| formula | space group | method | ΔE_f [eV atom⁻¹] |
|---|---|---|---|
| A15 V3Pd | Pm-3n | DFT (r2SCAN) | -0.2 |
| Mg7BeAl16Ge8N32 | I-42m | r²SCANh | -1.2 |
| CuCd₂BSe₄ | I4̄ | r²SCAN+rVV10 | -0.4 |
| Mn5As4 | Cmc21 | DFT (r2SCAN) | -0.4 |
| HfNiBi | F4̄3m | DFT (r2SCAN) | -0.2 |
| Mg5Te4Se | I-4 | r²SCAN+rVV10 | -1.1 |
| La₈Hf₁₅NbIr₁₆ | P4̄m2 | DFT (r2SCAN) | -0.9 |
| SrRu₂Sb₂ | I4/mmm | r²SCAN+rVV10 | -0.5 |